CaF2 in Fm-3m, no. 225, neutral O in an interstitial position, 48-site supercell, μ_F at the F-rich limit by DFT-PBE (remark: doubtful: it includes the strain energy of another functional's geometry) => ΔEf 3.56 eV
C15 CaIr2 in Fd-3m, no. 227, neutral Ca-site vacancy, 24-site supercell, μ_Ca at the Ca-rich limit by DFT-r2SCAN (remark: doubtful: it includes the strain energy of another functional's geometry) => ΔEf 3.71 eV
TiBr3 in R-3, no. 148, neutral Ti-on-Br antisite defect, 32-site supercell, μ_Ti at the Ti-rich limit by vdW-DF-C09 (remark: doubtful: it includes the strain energy of another functional's geometry) => ΔEf 1.20 eV
ordered W0.5Mo0.5N in P6_3/mmc, no. 194, neutral W-site vacancy, +0.75% biaxial epitaxial strain on (0001) (ordered-phase indexing), 32-atom simulation cell, elemental phases as reference by optB88-vdW (remark: doubtful: it includes the strain energy of another functional's geometry) => ΔEf -0.81 eV
IrCoNiSi6 in Imm2, no. 44, neutral Si-site vacancy (next to 1 Co, 1 Ir, 2 Ni and 6 Si), supercell size: 36 atoms, reference: pure elements by PET-OMat-S (machine-learned potential) => ΔEf 1.67 eV
Mg2TiGeO6 in R3, no. 146, neutral Mg-on-Ge antisite defect, supercell size: 40 atoms, reference: pure elements by DFT-PBEsol (remark: doubtful) => ΔEf 2.40 eV
GaIn3N4 in P-43m, neutral In vacancy, 32-atom cell, from the pure elements by DFT-PBE => ΔEf 5.70 eV
ordered Mg2Si0.25Ge0.75 in Pm-3m, no. 221, neutral Si-on-Ge antisite defect, supercell size: 24 atoms, reference: pure elements by DFT-PBE => ΔEf 0.35 eV
cubic perovskite RbMgH3, neutral Mg interstitial, supercell size: 40 atoms, reference: pure elements by DFT-PBEsol => ΔEf 4.93 eV
TiNbCo4 in F-43m, neutral Co-on-Ti antisite, 24-atom cell, from the pure elements by DFT-PBEsol (remark: doubtful: it includes the strain energy of another functional's geometry) => ΔEf 0.86 eV
ordered Sn0.125Ge0.625Si0.25 in P3m1, no. 156, neutral Si-on-Ge antisite defect (site 5 of 5), supercell size: 32 atoms, reference: pure elements by DFT-PBE => ΔEf 0.10 eV
Ag5Pb2O6 in P-31m, no. 162, neutral O-site vacancy, supercell size: 26 atoms, reference: pure elements by SevenNet-l3i5 (machine-learned potential) => ΔEf 1.45 eV
ordered AlTe0.25Se0.5S0.25 in P3m1, no. 156, neutral Se-on-S antisite defect, supercell size: 32 atoms, reference: pure elements by PBEsol+D3 (remark: doubtful: it includes the strain energy of another functional's geometry) => ΔEf 0.36 eV
Hf2ZrS4Se2 in C2/m, no. 12, neutral Se-site vacancy, supercell size: 27 atoms, reference: pure elements by DFT (LDA) (remark: doubtful: it includes the strain energy of another functional's geometry) => ΔEf 3.23 eV
L12 PdAu3 in Pm-3m, no. 221, neutral B in an interstitial position, 32-site supercell, μ_Au at the Au-rich limit by SevenNet-0 (machine-learned potential) => ΔEf 0.25 eV
ordered HfS0.5Se0.5Te in Cm, no. 8, neutral S-site vacancy (site 1 of 2), supercell size: 24 atoms, reference: pure elements by PET-MAD-S 1.6 (machine-learned potential) (remark: doubtful: it includes the strain energy of another functional's geometry) => ΔEf 4.56 eV
TaW3N4 in C2, neutral W vacancy (site 1 of 3), 24-atom cell, from the pure elements by LAK (remark: doubtful: it includes the strain energy of another functional's geometry) => ΔEf -3.45 eV
InGaS2 in P-3m1, neutral In interstitial, under +0.75% of biaxial strain in the (0001) plane, 32-atom cell, from the pure elements by PET-OMAD-S+D3(BJ) (machine-learned potential) => ΔEf 1.67 eV
NbMoS4 in P-6m2, no. 187, neutral Mo-site vacancy, supercell size: 24 atoms, reference: pure elements by PET-MAD-S 1.6 (machine-learned potential) (remark: doubtful: it includes the strain energy of another functional's geometry) => ΔEf 6.50 eV
MgAl2 in Cmmm, no. 65, neutral B in an interstitial position, 36-site supercell, μ_Mg at the Mg-rich limit by PET-MAD-S 1.6 (machine-learned potential) => ΔEf 0.79 eV
IrAuAg2 in Pmm2, no. 25, neutral Ir-site vacancy, supercell size: 32 atoms, reference: pure elements by PET-MAD-S 1.6 (machine-learned potential) => ΔEf 0.06 eV
tetragonal Fe2As in P4/nmm, no. 129, neutral As-site vacancy, 24-site supercell, μ_As at the As-rich limit by BLYP (remark: doubtful: it includes the strain energy of another functional's geometry) => ΔEf 0.42 eV
ZrSi4GeN8 in I-4, no. 82, neutral N-site vacancy (next to 2 Si), supercell size: 28 atoms, reference: pure elements by DFT-r2SCAN => ΔEf 3.41 eV
L10 PdPt, neutral Pt-on-Pd antisite defect, 32-site supercell, μ_Pt at the Pt-rich limit by DFT-PBE (remark: doubtful: it includes the strain energy of another functional's geometry) => ΔEf -0.03 eV
ZrSnTe4, neutral Te-site vacancy (next to 1 Sn and 2 Zr) in a sheet, supercell size: 36 atoms, reference: pure elements by DFT-PBE => ΔEf 0.37 eV
CoNiSi4 in R-3m, no. 166, neutral Co-on-Si antisite defect (next to 4 Ni), supercell size: 48 atoms, reference: pure elements by DFT-PBE => ΔEf 0.81 eV
Hf2Au in I4/mmm, no. 139, neutral Au-site vacancy, -0.75% biaxial (001) strain, 27-atom supercell, Hf-rich conditions by DFT-PBE (remark: doubtful: it includes the strain energy of another functional's geometry) => ΔEf 0.83 eV
ordered Ba0.5Sr0.5NbO3 in P4/mmm, no. 123, neutral Nb-site vacancy, supercell size: 30 atoms, reference: pure elements by DFT-PBEsol => ΔEf 2.81 eV
W3MoS5Se3 in P3m1, neutral Se-on-W antisite (site 2 of 3), 36-atom cell, from the pure elements by PBE+D3(BJ) (remark: doubtful) => ΔEf 5.39 eV
Ge5Si7 in Cm, neutral Ge vacancy (site 2 of 5), 24-atom cell, Ge-rich by DFT-PBE => ΔEf 2.74 eV
Ti4CdAlC2 in P-6m2, no. 187, neutral Al-site vacancy, supercell size: 32 atoms, reference: pure elements by MACE-MPA-0 (machine-learned potential) => ΔEf 2.44 eV
ordered Si0.75Ge0.25O2 in P1, no. 1, neutral Ge-on-Si antisite defect (site 2 of 3), supercell size: 24 atoms, reference: pure elements by r2SCAN+rVV10 => ΔEf 3.85 eV